[r2SCAN+rVV10] bare Ru(0001) slab, reaction Ru(EtCp)2 → C14H17Ru* + H* (by C-H scission; Ru(EtCp)2 = bis(ethylcyclopentadienyl)ruthenium), supercell area of 1.01 nm² (remark: crowded by its periodic images): Bader charge of the reacting C atom at the transition state = -0.30 e, Bader charge of the reacting H atom at the transition state = -0.05 e